| crystal | symmetry | functional | calculated E$_g$ [eV] |
|---|---|---|---|
| PbBi$_2$S$_4$ | #63 | MS-B86bl | 1.0 |
| HfZr$_2$Ag$_3$ | #139 | GGA-PBEsol | 0.0 |